DFT results

a free-standing Hf$_{0.5}$Zr$_{0.5}$O$_{2}$ slab (parent phase: monoclinic P21/c, orientation: (111), cation layers: 6) (Hf and Zr in alternate planes, bare, doped with 1 La for Hf and 1 interstitial H per 49 Å² cell, dopants in the second cation layer) was studied in LDA on r2SCAN+rVV10 geometries (remark: the same calculation in r2SCAN+rVV10 missed its lab check), where its segregation energy from the film's middle (negative if favorable) equals -0.884 eV per La.

Within PBEsol on r2SCAN+rVV10 geometries, a free-standing ZrO$_{2}$ slab (parent phase: monoclinic P21/c, orientation: (001), cation layers: 6) (2×1 cell, bare, 1 La_Zr + 1 H_i per 54 Å² cell, dopants in the second cation layer) (remark: the same calculation in r2SCAN+rVV10 missed its lab check) is found to have a segregation energy from the film's middle (negative if favorable) of -0.879 eV per La.